Relaxed structures from a DFT study of a Ga vacancy near the interface of Al2O3 on As-terminated In0.5Ga0.5As(001)

They can include metastable forms and reference structures, such as a clean host or a free molecule. Learned potentials proposed many of the starting structures, and made any amorphous part.

A periodic cell (Al58As56Ga23H4In24O81, charge +1), relaxed in r2SCAN:
246
Lattice="11.849 0 0 0 11.7451 0 -0.5169 -0.4714 31.2563" pbc="T T T"
As 8.056 7.811 0.105
As 7.889 2.063 0.222
As 4.072 4.752 0.206
As 1.154 0.714 0.447
As 10.609 4.821 0.398
H 5.162 5.794 0.423
As 0.599 6.526 0.491
As 9.524 9.742 0.565
In 4.816 9.124 1.062
In 11.726 2.758 1.639
In 5.674 3.017 1.63
Ga 8.338 -0.022 1.693
Ga 8.936 6.056 1.733
In 11.6 8.696 1.818
Ga 2.486 5.741 1.891
As 2.875 11.543 1.86
As 6.87 10.117 2.889
As 7.316 4.532 3.034
As 3.949 7.407 3.001
As 9.908 1.409 3.052
As 4.083 1.514 3.212
As 1.298 4.19 3.328
As 1.323 10.229 3.299
As 10.027 7.387 3.449
Ga 8.582 2.926 4.533
In 5.613 5.93 4.5
In 11.463 0.021 4.644
Ga 8.431 8.849 4.592
In 5.661 11.66 4.622
Ga 2.704 8.718 4.705
Ga 2.712 2.897 4.791
In 11.587 5.753 4.764
As 7.248 1.442 6.04
As 1.325 1.364 6.133
As 9.922 4.296 6.124
As 4.124 4.412 6.091
As 7.172 7.325 6.081
As 4.053 10.227 6.124
As 9.891 10.238 6.07
As 1.332 7.276 6.156
Ga 8.565 5.827 7.549
Ga 2.682 -0.095 7.62
Ga 8.605 -0.017 7.554
In 5.674 2.886 7.576
In 11.577 2.858 7.6
Ga 2.714 5.813 7.592
In 5.636 8.773 7.636
In 11.522 8.759 7.571
As 4.074 1.395 9.041
As 9.983 1.383 9.044
As 1.342 4.346 9.033
As 9.942 7.268 9.036
As 7.271 10.255 9.046
As 7.246 4.361 9.057
As 4.058 7.252 9.061
As 1.308 10.188 9.06
In 11.583 -0.07 10.542
Ga 2.71 2.87 10.504
Ga 8.644 2.88 10.489
In 11.547 5.779 10.51
Ga 2.68 8.687 10.521
Ga 8.615 8.769 10.534
In 5.685 -0.053 10.562
In 5.629 5.795 10.568
As 4.115 10.115 11.944
As 1.331 1.439 11.966
As 7.304 1.461 11.992
As 4.064 4.284 12.037
As 10.015 4.259 12.006
As 1.295 7.223 11.979
As 7.245 7.278 11.987
As 10.014 10.205 12.021
Ga 2.741 -0.104 13.282
Ga 8.605 5.752 13.382
Ga 8.7 0.024 13.457
Ga 2.614 5.719 13.46
In 11.601 8.701 13.503
In -0.223 2.846 13.578
In 5.74 2.884 13.55
In 5.686 8.701 13.567
As 4.099 1.274 14.778
As 1.389 10.291 14.796
As 3.961 7.156 14.903
As 9.924 7.162 14.858
As 7.359 10.313 14.869
As 7.286 4.45 15.042
As 10.086 1.371 15.112
As 1.347 4.286 15.118
Ga 8.732 8.808 16.285
Ga 2.815 8.895 16.258
In 5.584 -0.173 16.378
Ga 2.752 2.561 16.398
Ga 8.67 2.947 16.455
In 5.478 5.756 16.548
In 11.488 5.809 16.476
In -0.127 -0.197 16.6
As 0.715 8.007 17.475
As 6.559 7.986 17.502
H 8.417 0.334 17.72
As 4.554 3.542 17.718
As 2.091 0.613 17.769
As 7.31 1.374 17.773
As 10.595 9.492 17.891
As 4.643 9.611 17.862
As 10.006 4.488 18.249
H 1.038 7.723 18.929
Al 3.035 3.938 19.443
O 9.63 -0.247 19.749
O 1.434 4.651 19.778
O 6.906 5.876 19.818
Al -0.146 3.748 19.889
Al 6.947 7.827 19.893
O 0.018 1.961 20.007
Al 8.66 5.684 19.973
Al 1.596 1.06 20.087
Al 7.495 1.73 20.206
O 6.97 9.603 20.182
O 4.551 0.334 20.325
O 8.807 7.462 20.39
Al 10.434 1.028 20.526
Al 8.368 10.648 20.522
O 9.166 2.31 20.563
O 2.78 2.483 20.644
O 3.858 5.134 20.574
Al 5.669 10.815 20.64
O 6.117 2.768 20.739
Al 4.518 1.938 20.798
Al 5.51 5.725 20.879
O 7.166 0.152 20.969
Al 2.171 5.814 21.061
O 5.492 7.497 21.076
O 1.183 -0.114 21.299
O 2.677 7.501 21.387
O 11.169 3.883 21.617
O 8.761 4.93 21.605
O 0.432 6.37 21.638
Al 9.89 8.217 21.644
O -0.255 8.885 21.812
O 9.167 9.836 21.879
Al 9.38 3.31 22.046
Al 4.184 8.309 21.982
O 4.784 10.021 22.03
O 10.548 0.671 22.304
O 6.267 5.108 22.421
Al 1.134 7.86 22.351
Al 0.703 10.392 22.373
O 4.423 2.624 22.531
Al 6.2 3.305 22.488
O 2.043 4.762 22.541
O 7.831 2.549 22.685
Al 0.237 4.967 22.678
Al 2.732 3.183 22.783
Al 7.964 5.863 22.924
O 9.326 7.134 22.98
O 2.021 9.398 22.997
Al 9.787 10.802 23.225
O 1.253 2.429 23.323
Al -0.382 1.77 23.363
Al 4.819 10.951 23.6
O 5.909 0.723 23.737
O 10.174 2.954 23.709
O 4.166 7.686 23.686
O -0.395 10.618 23.846
O 8.507 -0.024 24.003
Al 7.508 1.426 24.003
O 1.28 7.359 24.073
O 3.545 0.46 24.19
O 7.133 7.006 24.239
O 6.116 3.13 24.338
O 8.355 4.819 24.401
O -0.369 5.189 24.376
O 6.173 9.996 24.395
Al 4.651 1.892 24.453
Al 2.692 8.526 24.521
O 9.1 9.399 24.532
Al 8.861 7.678 24.617
O 3.23 3.215 24.662
Al 5.437 7.146 24.773
Al 10.004 4.255 24.926
O 3.821 9.925 24.867
O 0.096 1.215 24.978
Al 7.766 10.408 24.969
Al 6.694 4.612 25.106
Al 1.568 2.26 25.256
O 5.099 5.452 25.27
Al 0.761 6.259 25.324
Al -0.095 11.309 25.453
O 7.928 1.625 25.79
Al 3.588 4.564 25.803
Al 3.037 11.335 25.755
O 2.333 5.729 25.968
O 9.658 6.983 25.959
Al 5.375 9.794 26.013
O 1.366 10.516 26.053
O 4.964 1.885 26.275
O 0.949 3.452 26.337
O 5.419 8.036 26.313
O 2.536 8.231 26.298
O 2.471 1.168 26.385
O 10.335 0.01 26.478
O 9.889 3.411 26.473
Al 9.544 1.623 26.603
O 7.179 10.183 26.612
Al 6.58 2.287 26.729
O 6.833 4.054 26.752
O 0.35 7.131 26.846
O 4.437 10.996 26.951
Al 1.13 9.021 27.132
O 3.577 3.799 27.448
Al 10.399 7.729 27.365
O 11.198 9.361 27.446
Al 2.263 6.797 27.516
Al 3.549 1.969 27.56
Al 1.135 3.563 28.036
Al 5.273 7.534 28.026
Al 10.728 10.976 28.085
O 3.94 6.387 28.232
O 8.669 8.362 28.225
Al 7.819 9.92 28.243
Al 9.743 3.629 28.324
Al 6.822 4.799 28.344
O 6.92 1.921 28.383
O 9.391 1.866 28.382
O 6.687 6.542 28.395
O 0.339 -0.132 28.629
O 1.645 5.313 28.626
O 1.899 8.338 28.676
Al 4.812 11.119 28.701
O 2.029 2.165 28.763
O -0.454 4.003 28.765
O 8.518 4.834 28.774
O 10.416 6.662 28.816
O 4.77 9.044 28.809
O 9.093 11.068 28.751
O 4.505 1.237 28.917
Al 3.763 4.765 28.982
O 6.617 11.037 29.032
Al 8.537 6.774 29.13
Al 8.012 0.726 29.192
O 5.5 4.026 29.237
Al -0.061 5.66 29.371
O 3.07 10.933 29.42
Al 1.691 0.494 29.492
Al 3.166 9.15 29.635
Al 5.732 2.264 29.675
H 9.54 9.542 30.443

A periodic cell (Al58As56Ga23H4In24O81, charge +2, net moment 1 μB), relaxed in r2SCAN:
246
Lattice="11.849 0 0 0 11.7451 0 -0.5169 -0.4714 31.2563" pbc="T T T"
As 7.926 2.088 0.241
As 4.089 4.757 0.159
As 0.574 6.521 0.189
As 8.352 7.76 0.172
As 10.668 4.744 0.289
H 5.127 5.856 0.346
As 9.708 9.784 0.585
As 3.739 9.437 1.033
As 2.012 1.023 1.093
In 6.22 8.893 1.214
In 5.68 3.1 1.584
Ga 8.521 0.08 1.706
In 0.022 2.831 1.714
Ga 2.398 5.76 1.66
Ga 9.12 5.901 1.809
In 11.758 8.585 1.783
As 3.881 1.565 2.747
As 3.814 7.506 2.722
As 1.386 10.401 2.931
As 7.36 4.551 2.984
As 10.043 1.476 3.068
As 7.26 10.277 3.16
As 1.325 4.38 3.332
As 10.116 7.393 3.427
In 5.448 -0.025 4.416
In 5.702 6.03 4.41
In 11.601 -0.051 4.542
Ga 8.611 2.952 4.511
Ga 2.6 8.869 4.49
Ga 2.785 2.947 4.592
Ga 8.668 8.883 4.72
In 11.613 5.83 4.844
As 7.164 1.454 5.875
As 4.163 4.489 5.945
As 1.389 1.437 6.002
As 7.231 7.392 6.047
As 4.004 10.25 6.008
As 9.934 4.316 6.111
As 1.401 7.391 6.099
As 10.037 10.322 6.124
Ga 2.704 -0.009 7.532
Ga 8.578 0.034 7.476
In 11.629 2.868 7.534
In 5.71 2.96 7.477
Ga 2.756 5.872 7.505
Ga 8.586 5.852 7.536
In 5.64 8.846 7.552
In 11.619 8.81 7.608
As 9.983 1.426 8.969
As 4.111 1.464 8.958
As 1.376 4.396 8.953
As 7.257 4.395 9.02
As 4.092 7.302 8.995
As 9.977 7.308 8.996
As 1.38 10.278 9.044
As 7.277 10.301 8.985
Ga 2.735 2.919 10.444
In 5.702 0.007 10.507
In 11.585 -0.022 10.499
Ga 8.668 2.914 10.452
In 5.643 5.84 10.529
In 11.579 5.807 10.469
Ga 2.724 8.738 10.487
Ga 8.634 8.807 10.488
As 1.348 1.489 11.913
As 1.324 7.265 11.934
As 7.269 7.313 11.947
As 4.152 10.164 11.91
As 7.325 1.495 11.958
As 4.081 4.321 11.997
As 10.039 4.295 11.968
As 10.031 10.238 11.982
Ga 2.752 -0.065 13.243
Ga 8.714 0.049 13.432
Ga 2.63 5.754 13.431
Ga 8.624 5.784 13.356
In -0.204 2.879 13.549
In 5.751 2.914 13.521
In 5.712 8.733 13.536
In 11.619 8.727 13.475
As 4.105 1.305 14.758
As 9.944 7.185 14.843
As 1.411 10.322 14.767
As 3.987 7.185 14.875
As 7.38 10.333 14.852
As 7.299 4.475 15.019
As 10.104 1.397 15.084
As 1.361 4.316 15.097
Ga 2.831 8.915 16.237
Ga 8.751 8.83 16.279
In 5.593 -0.155 16.353
Ga 2.76 2.587 16.388
Ga 8.68 2.964 16.437
In 5.488 5.778 16.536
In 11.495 5.821 16.477
In -0.108 -0.175 16.577
As 0.735 8.026 17.453
As 6.576 7.997 17.511
H 8.423 0.343 17.697
As 4.545 3.567 17.727
As 2.098 0.64 17.775
As 7.319 1.385 17.751
As 10.619 9.515 17.88
As 4.662 9.632 17.853
As 10.011 4.482 18.257
H 1.076 7.758 18.906
Al 3.017 3.924 19.462
O 9.581 -0.286 19.766
O 1.413 4.622 19.81
O 6.887 5.857 19.844
Al -0.16 3.702 19.907
Al 6.92 7.796 19.914
O 0.006 1.909 20.035
Al 8.646 5.663 19.988
Al 1.593 1.014 20.117
Al 7.477 1.7 20.188
O 6.928 9.562 20.231
O 4.487 0.299 20.352
O 8.787 7.441 20.403
Al 10.409 0.98 20.532
O 9.149 2.269 20.572
O 3.833 5.109 20.611
Al 8.318 10.62 20.552
Al 5.608 10.772 20.637
O 2.767 2.469 20.697
O 6.104 2.745 20.737
Al 4.511 1.907 20.807
Al 5.491 5.692 20.906
O 7.107 0.129 20.952
Al 2.137 5.785 21.101
O 5.458 7.459 21.112
O 1.198 -0.167 21.335
O 2.628 7.466 21.468
O 11.155 3.827 21.641
O 8.749 4.903 21.623
O 0.389 6.326 21.686
Al 9.858 8.198 21.658
O -0.292 8.855 21.869
O 9.135 9.816 21.907
Al 9.359 3.274 22.049
Al 4.151 8.256 22.031
O 4.724 9.978 22.047
O 10.552 0.608 22.311
Al 1.066 7.8 22.443
Al 0.677 10.355 22.414
Al 6.192 3.27 22.493
O 6.257 5.073 22.45
O 4.434 2.57 22.551
O 2.021 4.719 22.569
O 7.813 2.515 22.692
Al 2.727 3.134 22.746
Al 0.216 4.914 22.711
Al 7.952 5.836 22.948
O 9.301 7.113 22.993
O 1.948 9.337 23.093
O 1.254 2.382 23.326
Al 9.772 10.778 23.251
Al 11.46 1.734 23.356
Al 4.778 10.898 23.614
O 10.14 2.887 23.711
O 5.905 0.655 23.782
O 4.125 7.648 23.751
O 11.437 10.602 23.914
O 8.49 -0.037 24.016
Al 7.492 1.415 24.033
O 3.531 0.409 24.209
O 1.183 7.277 24.177
O 7.127 6.994 24.28
O 6.127 3.067 24.363
O 8.349 4.793 24.43
O -0.394 5.095 24.413
O 6.113 9.915 24.404
Al 4.646 1.84 24.463
Al 8.851 7.681 24.616
Al 2.62 8.459 24.573
O 9.056 9.404 24.554
O 3.241 3.172 24.657
Al 5.428 7.124 24.816
Al 9.98 4.17 24.933
O 3.755 9.876 24.932
Al 7.698 10.403 24.946
O 0.072 1.226 24.995
Al 6.692 4.56 25.125
Al 1.571 2.26 25.246
O 5.12 5.416 25.289
Al 0.739 6.097 25.432
Al -0.098 11.33 25.497
O 7.946 1.582 25.831
Al 3.612 4.509 25.804
Al 3.026 11.33 25.79
O 2.411 5.728 25.951
O 9.722 7.066 25.951
Al 5.329 9.777 26.037
O 1.347 10.607 26.213
O 4.973 1.787 26.288
O 0.987 3.466 26.341
O 2.324 8.216 26.344
O 2.465 1.173 26.385
O 5.372 8.024 26.37
O 9.868 3.382 26.502
O 10.444 0.035 26.641
O 7.12 10.242 26.607
Al 9.549 1.608 26.673
Al 6.577 2.228 26.749
O 6.816 4.001 26.773
O 4.372 10.925 27.028
O 0.339 6.652 27.155
Al 1.199 9.181 27.323
O 3.618 3.719 27.432
Al 10.238 7.827 27.418
Al 2.272 6.75 27.514
O 11.243 9.324 27.544
Al 3.559 1.91 27.572
Al 1.136 3.498 28.059
Al 5.243 7.522 28.084
O 3.941 6.362 28.224
O 8.565 8.398 28.186
Al 7.761 9.976 28.234
Al 10.764 10.972 28.242
O 6.9 1.865 28.408
Al 9.729 3.651 28.368
Al 6.771 4.754 28.358
O 6.656 6.517 28.444
O 9.396 1.882 28.451
O 1.804 5.159 28.648
O -0.456 4.1 28.652
O 1.872 8.281 28.741
O 1.978 2.072 28.8
O 8.466 4.83 28.781
O 10.257 6.718 28.809
Al 4.766 11.043 28.78
O 9.069 11.072 28.775
Al -0.017 5.836 28.902
O 4.466 1.178 28.964
Al 3.678 4.731 28.955
O 4.717 8.973 28.953
O 0.298 -0.278 29.103
Al 8.442 6.759 29.062
O 6.567 10.988 29.095
O 5.469 3.978 29.243
Al 8.035 0.754 29.252
O 3.043 10.849 29.511
Al 1.766 0.456 29.69
Al 5.702 2.226 29.691
Al 3.096 9.046 29.779
H 9.616 9.508 30.411

A periodic cell (Al58As56Ga23H4In24O81, charge +2, net moment 1 μB), relaxed in r2SCAN:
246
Lattice="11.849 0 0 0 11.7451 0 -0.5169 -0.4714 31.2563" pbc="T T T"
As 7.885 2.077 0.205
As 4.14 4.827 0.21
As 8.063 7.763 0.248
H 5.203 5.912 0.327
As 10.667 4.87 0.443
As 0.66 6.551 0.486
As 3.241 9.028 0.512
As 9.469 9.758 0.535
As 1.86 1.092 0.752
In 5.687 8.828 1.536
In 11.753 8.887 1.588
Ga 8.38 0.029 1.657
In -0.024 2.819 1.714
In 5.773 3.128 1.712
Ga 2.586 5.788 1.891
Ga 9.116 6.095 1.905
As 1.982 10.617 1.889
As 4.105 1.486 2.893
As 10.024 1.392 3.026
As 7.489 4.557 3.107
As 4.205 7.217 3.196
As 7.186 10.244 3.189
As 1.447 4.228 3.367
As 10.33 7.573 3.428
In 5.635 0.097 4.564
Ga 2.986 2.848 4.635
Ga 8.71 2.924 4.581
In 5.807 5.776 4.734
In 11.728 5.795 4.749
Ga 8.684 8.841 4.703
In 11.455 0.165 4.822
Ga 3.152 8.428 4.999
As 1.547 1.351 6.066
As 7.36 1.429 6.059
As 10.081 4.316 6.124
As 7.374 7.317 6.147
As 4.205 10.27 6.142
As 4.236 4.287 6.193
As 1.466 7.231 6.244
As 10.075 10.215 6.197
Ga 8.708 -0.009 7.608
In -0.115 2.835 7.565
Ga 8.722 5.804 7.609
In 5.821 2.825 7.67
Ga 2.856 5.734 7.662
In 11.702 8.739 7.694
In 5.8 8.767 7.667
Ga 2.785 11.621 7.668
As 10.115 1.402 9.046
As 4.188 1.345 9.094
As 1.452 4.292 9.072
As 7.376 4.353 9.1
As 4.193 7.24 9.069
As 10.079 7.242 9.094
As 1.447 10.192 9.143
As 7.396 10.25 9.094
Ga 2.822 2.83 10.548
Ga 8.764 2.871 10.525
In 5.79 -0.088 10.627
In 11.671 -0.067 10.58
In 11.659 5.732 10.56
In 5.743 5.781 10.602
Ga 2.818 8.655 10.565
Ga 8.732 8.747 10.579
As 1.422 1.424 12.004
As 7.41 1.451 12.014
As 1.404 7.2 11.996
As 7.346 7.268 12.018
As 4.224 10.08 11.997
As 10.111 10.198 12.05
As 10.112 4.239 12.054
As 4.161 4.27 12.055
Ga 2.822 -0.135 13.307
Ga 8.69 5.738 13.417
Ga 8.785 0.011 13.491
Ga 2.701 5.694 13.486
In -0.155 8.674 13.519
In -0.14 2.819 13.625
In 5.827 2.865 13.571
In 5.785 8.667 13.622
As 4.166 1.263 14.785
As 1.458 10.273 14.815
As 4.033 7.134 14.927
As 10.004 7.159 14.878
As 7.442 10.302 14.898
As 10.149 1.358 15.146
As 1.418 4.278 15.142
As 7.348 4.442 15.058
Ga 8.813 8.802 16.318
Ga 2.871 8.87 16.274
In 5.643 -0.184 16.383
Ga 2.805 2.54 16.404
Ga 8.72 2.944 16.476
In 11.547 5.794 16.502
In -0.071 -0.221 16.618
In 5.53 5.727 16.579
As 0.783 7.986 17.496
As 6.611 7.973 17.493
H 8.441 0.337 17.738
As 4.585 3.517 17.742
As 2.137 0.601 17.782
As 7.335 1.377 17.769
As 10.669 9.476 17.931
As 4.695 9.602 17.86
As 10.005 4.486 18.236
H 1.122 7.711 18.947
Al 3.012 3.911 19.426
O 9.595 -0.29 19.736
O 1.408 4.619 19.747
O 6.881 5.851 19.802
Al -0.172 3.714 19.871
Al 6.925 7.807 19.888
O -0.019 1.926 19.977
Al 8.635 5.666 19.959
Al 1.567 1.039 20.085
Al 7.454 1.717 20.204
O 6.932 9.579 20.181
O 4.502 0.321 20.321
O 8.774 7.441 20.381
Al 10.398 0.993 20.504
Al 8.319 10.631 20.515
O 9.131 2.279 20.552
O 3.824 5.119 20.551
Al 5.618 10.791 20.608
O 2.742 2.472 20.653
O 6.077 2.754 20.734
Al 4.482 1.923 20.796
O 7.116 0.134 20.948
Al 5.479 5.7 20.855
Al 2.136 5.799 21.024
O 5.461 7.472 21.053
O 1.126 -0.126 21.295
O 2.637 7.491 21.345
O 11.135 3.845 21.597
O 8.734 4.908 21.588
O 0.388 6.345 21.581
Al 9.826 8.203 21.647
O -0.32 8.866 21.787
Al 4.15 8.289 21.945
O 9.103 9.82 21.88
Al 9.339 3.283 22.031
O 4.73 10.005 22.004
O 10.504 0.636 22.285
Al 1.081 7.844 22.288
O 6.229 5.088 22.402
Al 0.626 10.376 22.358
O 4.385 2.613 22.531
Al 6.157 3.289 22.486
O 2.012 4.763 22.514
Al 0.202 4.949 22.639
O 7.783 2.526 22.673
Al 2.688 3.177 22.749
Al 7.918 5.829 22.904
O 9.231 7.129 22.983
O 1.953 9.386 22.958
Al 9.721 10.79 23.217
Al 11.431 1.756 23.318
O 1.198 2.451 23.287
Al 4.754 10.945 23.575
O 10.127 2.919 23.692
O 4.114 7.675 23.654
O 5.859 0.713 23.753
O 11.377 10.569 23.845
O 8.457 -0.031 24.014
Al 7.459 1.424 24.009
O 1.231 7.324 23.998
O 3.486 0.461 24.179
O 6.072 3.135 24.342
O 11.409 5.182 24.326
O 7.043 6.928 24.274
Al 4.597 1.891 24.449
O 8.313 4.789 24.369
O 6.104 9.967 24.362
Al 2.635 8.509 24.45
O 9.015 9.374 24.532
O 3.164 3.202 24.648
Al 8.752 7.655 24.625
Al 5.345 7.134 24.781
O 3.746 9.918 24.837
O 0.082 1.174 24.908
Al 9.953 4.232 24.891
Al 7.688 10.396 24.946
Al 6.637 4.652 25.079
Al 1.514 2.248 25.224
O 5.006 5.441 25.269
Al 0.691 6.252 25.256
Al -0.167 11.301 25.43
Al 2.968 11.328 25.738
O 7.869 1.633 25.795
Al 3.506 4.549 25.79
O 2.232 5.697 25.943
O 9.49 6.969 26.001
Al 5.303 9.791 25.978
O 1.284 10.522 26.06
O 2.44 8.197 26.205
O 4.893 1.91 26.276
O 0.851 3.418 26.308
O 5.334 8.039 26.321
O 2.402 1.159 26.38
O 10.335 0.071 26.509
O 9.82 3.43 26.459
Al 9.481 1.646 26.608
O 7.096 10.184 26.588
Al 6.514 2.323 26.708
O 6.781 4.094 26.737
O 0.215 7.145 26.739
O 4.384 10.999 26.913
Al 0.994 8.964 26.997
Al 10.303 7.732 27.348
O 3.468 3.794 27.445
O 11.086 9.379 27.394
Al 2.177 6.79 27.459
Al 3.47 1.966 27.554
Al 1.04 3.574 28.003
Al 5.157 7.564 28.042
Al 10.648 10.979 28.101
O 3.847 6.391 28.195
Al 7.715 9.947 28.224
Al 9.657 3.669 28.297
Al 6.731 4.827 28.332
O 8.556 8.385 28.265
O 6.839 1.938 28.369
O 9.308 1.908 28.379
O 6.58 6.574 28.454
O 1.725 8.316 28.529
O 1.557 5.323 28.59
O 11.305 4.034 28.749
Al 4.712 11.121 28.671
O 8.991 11.094 28.708
O 1.907 2.166 28.754
O 8.429 4.87 28.787
O 10.334 6.695 28.831
O 4.594 9.054 28.833
O 0.138 -0.159 28.918
O 4.42 1.249 28.922
Al 3.671 4.78 28.961
O 6.51 11.036 29.023
Al 8.43 6.788 29.109
Al 7.951 0.764 29.166
O 5.417 4.028 29.204
O 2.912 10.994 29.231
Al -0.128 5.68 29.372
Al 1.604 0.512 29.484
Al 2.898 9.23 29.477
Al 5.654 2.271 29.661
H 9.298 9.516 30.349

A periodic cell (Al58As56Ga23H4In24O81, charge +3), relaxed in r2SCAN:
246
Lattice="11.849 0 0 0 11.7451 0 -0.5169 -0.4714 31.2563" pbc="T T T"
As 0.698 0.714 0.166
As 7.914 2.083 0.232
As 4.17 4.797 0.24
As 8.04 7.791 0.28
As 10.65 4.952 0.443
H 5.251 5.857 0.388
As 0.67 6.594 0.47
As 9.499 9.757 0.571
As 3.172 9.21 0.711
In 11.783 2.843 1.583
In 5.709 8.861 1.594
Ga 8.434 0.036 1.67
In 11.791 8.898 1.667
In 5.75 3.054 1.756
As 1.798 10.976 1.764
Ga 2.582 5.76 1.859
Ga 9.08 6.124 1.918
As 4.076 1.395 2.919
As 10.019 1.456 3.033
As 7.486 4.533 3.111
As 4.201 7.196 3.171
As 7.226 10.271 3.223
As 1.448 4.162 3.299
As 10.332 7.557 3.46
In 5.653 0.12 4.564
Ga 2.994 2.816 4.612
Ga 8.707 2.922 4.598
In 11.746 5.738 4.698
In 5.805 5.767 4.709
Ga 8.695 8.856 4.711
In 11.469 0.191 4.765
Ga 3.173 8.4 4.993
As 1.536 1.367 6.068
As 7.354 1.437 6.082
As 10.081 4.326 6.127
As 7.364 7.32 6.13
As 4.201 10.273 6.12
As 4.216 4.294 6.173
As 1.462 7.207 6.21
As 10.095 10.247 6.18
Ga 2.778 -0.116 7.633
Ga 8.715 0.007 7.594
In 5.805 2.85 7.648
In -0.118 2.853 7.559
Ga 8.717 5.825 7.583
In 11.71 8.744 7.639
In 5.793 8.777 7.64
Ga 2.855 5.75 7.651
As 10.112 1.418 9.043
As 4.169 1.363 9.067
As 1.452 4.319 9.076
As 7.367 4.374 9.076
As 4.19 7.26 9.065
As 10.078 7.272 9.063
As 1.441 10.201 9.112
As 7.392 10.257 9.076
In 11.672 -0.058 10.546
Ga 2.823 2.851 10.526
Ga 8.751 2.895 10.487
In 11.646 5.78 10.537
Ga 2.814 8.702 10.54
In 5.773 -0.062 10.579
In 5.743 5.796 10.58
Ga 8.73 8.76 10.55
As 1.417 1.44 11.979
As 7.38 1.476 11.97
As 4.162 4.286 12.04
As 10.097 4.273 12.013
As 1.404 7.258 11.982
As 7.344 7.287 11.996
As 4.221 10.115 11.989
As 10.106 10.222 12.03
Ga 2.822 -0.076 13.297
Ga 8.739 0.029 13.424
Ga 2.704 5.738 13.429
Ga 8.686 5.756 13.388
In -0.182 8.717 13.526
In -0.156 2.851 13.557
In 5.839 2.896 13.556
In 5.792 8.698 13.59
As 4.196 1.274 14.787
As 1.52 10.294 14.834
As 4.041 7.16 14.876
As 9.998 7.169 14.863
As 7.44 10.322 14.878
As 10.073 1.416 15.043
As 7.357 4.47 15.039
As 1.379 4.348 15.054
Ga 2.823 2.703 16.262
Ga 2.904 8.848 16.274
Ga 8.785 8.798 16.291
In 5.671 -0.181 16.397
In 11.557 -0.221 16.5
Ga 8.697 2.973 16.489
In 5.524 5.76 16.52
In 11.528 5.808 16.507
As 0.784 7.999 17.48
As 6.611 7.978 17.499
As 1.791 0.884 17.557
As 4.585 3.575 17.672
H 8.45 0.365 17.752
As 7.334 1.395 17.788
As 10.652 9.479 17.898
As 4.707 9.584 17.854
As 10.01 4.491 18.243
H 1.103 7.756 18.94
Al 3.029 3.932 19.389
O 9.609 -0.276 19.736
O 1.419 4.629 19.74
O 6.876 5.875 19.805
O 0.014 1.914 19.935
Al -0.142 3.706 19.866
Al 6.921 7.819 19.911
Al 1.593 1.002 20.017
Al 8.632 5.686 19.972
Al 7.446 1.733 20.242
O 6.94 9.591 20.186
O 4.505 0.281 20.305
O 2.778 2.394 20.393
O 8.781 7.461 20.378
Al 10.407 1.022 20.492
O 9.133 2.307 20.519
O 3.823 5.118 20.543
Al 8.334 10.644 20.518
O 6.028 2.742 20.716
Al 5.637 10.785 20.661
Al 4.448 1.883 20.799
Al 5.469 5.72 20.86
O 7.128 0.139 20.965
Al 2.136 5.796 21.033
O 5.451 7.488 21.077
O 1.172 -0.198 21.187
O 2.639 7.473 21.407
O 11.155 3.815 21.591
O 8.734 4.934 21.599
O 0.383 6.353 21.583
Al 9.845 8.206 21.656
O -0.303 8.856 21.813
O 9.13 9.833 21.872
Al 9.323 3.299 22.014
Al 4.141 8.278 22.023
O 4.739 9.995 22.037
O 10.529 0.717 22.267
Al 0.659 10.369 22.327
O 6.218 5.098 22.391
Al 1.081 7.82 22.37
O 4.317 2.632 22.495
Al 6.124 3.301 22.463
O 1.979 4.746 22.515
O 7.757 2.528 22.615
Al 0.169 4.968 22.627
Al 7.897 5.866 22.921
Al 2.71 3.249 22.952
O 9.264 7.131 22.981
O 1.938 9.368 23.014
Al 9.733 10.802 23.215
Al 11.399 1.834 23.345
O 1.24 2.398 23.369
Al 4.777 10.938 23.596
O 5.871 0.723 23.716
O 10.073 2.977 23.675
O 4.095 7.681 23.733
O 11.415 10.681 23.789
O 8.466 -0.015 23.989
Al 7.466 1.439 23.984
O 1.214 7.278 24.08
O 3.524 0.473 24.162
O 7.07 7.035 24.233
O 6.066 3.125 24.307
O 11.435 5.135 24.319
O 8.278 4.816 24.381
O 6.123 9.991 24.395
Al 4.631 1.883 24.473
O 9.051 9.406 24.537
Al 8.792 7.682 24.62
Al 2.569 8.535 24.557
O 3.228 3.263 24.704
Al 5.384 7.162 24.815
Al 9.931 4.28 24.9
O 3.756 9.925 24.87
O -0.084 1.343 25.023
Al 7.713 10.423 24.972
Al 6.654 4.585 25.121
Al 1.469 2.307 25.284
O 5.101 5.457 25.308
Al 0.782 6.082 25.316
Al -0.161 -0.358 25.381
Al 2.999 -0.361 25.704
O 7.892 1.626 25.78
Al 3.6 4.591 25.873
O 9.559 6.902 25.942
O 1.326 10.678 25.937
O 2.425 5.829 25.951
Al 5.312 9.819 26.014
O 2.433 1.23 26.335
O 4.937 1.884 26.286
O 0.929 3.584 26.309
O 2.216 8.37 26.319
O 9.835 3.424 26.44
O 5.318 8.065 26.361
O 10.296 -0.03 26.477
Al 9.531 1.619 26.572
O 7.098 10.247 26.611
Al 6.557 2.264 26.761
O 6.795 4.031 26.766
O 0.267 6.659 26.922
O 4.361 11.014 26.951
Al 10.546 7.494 27.246
O 11.117 9.19 27.259
Al 1.105 9.473 27.323
O 3.503 3.788 27.488
Al 2.117 6.915 27.478
Al 3.496 1.971 27.564
Al 1.061 3.575 28.035
Al 10.611 10.766 27.984
Al 5.171 7.567 28.088
O 3.804 6.458 28.244
Al 9.663 3.664 28.274
Al 7.675 9.967 28.267
O 6.888 1.936 28.422
O 9.37 1.881 28.351
Al 6.726 4.785 28.364
O 8.381 8.403 28.353
O 0.458 11.052 28.393
O 6.555 6.522 28.464
O 1.83 2.058 28.685
O 11.31 4.041 28.729
O 1.656 5.217 28.725
O 1.731 8.38 28.663
Al 4.726 11.138 28.712
O 9.037 11.064 28.722
O 8.435 4.853 28.779
O 10.303 6.701 28.838
O 4.433 1.264 28.933
O 4.635 9.061 28.906
Al 3.587 4.836 28.999
Al 8.406 6.805 29.096
O 6.523 11.086 29.059
Al 8.015 0.763 29.202
O 5.408 4.018 29.24
Al -0.116 5.685 29.342
O 2.96 10.976 29.318
Al 1.537 0.379 29.363
Al 2.97 9.206 29.63
Al 5.667 2.279 29.692
H 9.311 9.506 30.381
